Computed values

formula	symmetry	functional	formation energy [eV/atom]
CdSbI	P21/m, no. 11	SCAN+rVV10	-0.42